DFT results

Within PET-OMat-S (machine-learned potential), the (101̄0) surface of indium antimony telluride (In₃SbTe₂) (P3̄m1) (7.5 Å thick film) is found to have a surface energy per unit area of 0.23 J/m².

FeCoNi₃ (110) (I4mm) (6.9 Å thick film) was studied in HSE06 (remark: doubtful: it includes the strain energy of another functional's geometry), where its surface energy per unit area equals 1.48 J/m².

Within r2SCAN, the (100) surface of LaAuAl (Imm2) (9.2 Å film) is found to have a surface energy per unit area of 1.25 J/m².

Within HSE06, the (001) surface of FeF2 (Pbcn) (9.8 Å film) (remark: not the ground state; doubtful: it includes the strain energy of another functional's geometry) is found to have a surface energy per unit area of 0.56 J/m².

Within LDA, the (100) surface of Zr2TiN (Immm) (4.9 Å film) (remark: doubtful: it includes the strain energy of another functional's geometry) is found to have a surface energy per unit area of 2.43 J/m².

orthorhombic VIr (100) (8.6 Å thick film) was studied in PET-OMat-S (machine-learned potential), where its surface energy per unit area equals 2.88 J/m².

V₅Ir (010) (Cmmm) (6.2 Å thick film) was studied in HSE06 (remark: doubtful: it includes the strain energy of another functional's geometry), where its surface energy per unit area equals 3.53 J/m².

LiAg₃Cl₄ (100) (I4̄2m) (5.8 Å thick film) was studied in r2SCAN+D4+SOC (remark: doubtful: it includes the strain energy of another functional's geometry), where its surface energy per unit area equals 0.41 J/m².

Within EAM (force field), the (100) surface of Ta3Mo5 (I4mm) (4.5 Å film) is found to have a surface energy per unit area of 2.13 J/m².

Within PBEsol, Rb₂NaMnO₄ (010) (P2₁/m) (5.9 Å thick film) is found to have a surface energy per unit area of 0.31 J/m².

The (100) surface of plutonium oxide chloride (PuOCl) (P4/nmm) (5.9 Å thick film) was studied in r2SCAN (remark: doubtful: it includes the strain energy of another functional's geometry), where its surface energy per unit area equals 0.85 J/m².

Within MACE-MPA-0 (machine-learned potential), Ge₃C (112̄0) (R3̄m) (7.3 Å thick film) is found to have a surface energy per unit area of 0.45 J/m².

ordered K₀.₅Na₀.₅GeAs (112̄0) (P3m1) (7.6 Å thick film) was studied in HSE06, where its surface energy per unit area equals 0.46 J/m².

IrPt (001) (I4₁/amd) (11.6 Å thick film) was studied in HSE06 (remark: doubtful: it includes the strain energy of another functional's geometry), where its surface energy per unit area equals 2.74 J/m².

Within PET-OMat-S (machine-learned potential), Fe₆ZrGe₄ (0001) (R3̄m) (13.1 Å thick film) (remark: not the ground state) is found to have a surface energy per unit area of 1.33 J/m².

Co₂NiSi₃ (112̄0) (P3̄m1) (7.8 Å thick film) was studied in r2SCAN+rVV10, where its surface energy per unit area equals 1.23 J/m².